crystal, case, method, remark, result
F(ads) as an atomic adsorbate on Al-terminated NiAl(100), -, rev-vdW-DF2, this method missed its lab check, E_ads (negative if bound) -6.03 eV; formation energy ΔEf with respect to gaseous HF and H2 -2.14 eV
Rh(hfac)(CO)2 adsorbed on Rh(211) precovered with 5.6 NH per nm², "1.78 nm² cell, hfac: hexafluoroacetylacetonate", r2SCAN+rVV10//rev-vdW-DF2, the same calculation in rev-vdW-DF2 missed its lab check on clean surfaces; the slab's lower magnetic state isn't used, E_ads (negative if bound) -3.34 eV
N2 adsorbed on a (110) molybdenum surface already carrying 2.3 ethylcyclopentadienyl ligands per square nanometer, 1.75 nm² cell, optB88-vdW//rev-vdW-DF2, the same calculation in rev-vdW-DF2 missed its lab check on clean surfaces, E_ads (negative if bound) -1.23 eV
I adatom on Ru(0001) precovered with 2.0 CH2CHCHCH2 per nm², 1.02 nm² cell, r2SCAN+rVV10//rev-vdW-DF2, the same calculation in rev-vdW-DF2 missed its lab check on clean surfaces, E_ads (negative if bound) -3.87 eV; adsorption energy penalty vs. the clean surface (positive = weaker binding) 0.03 eV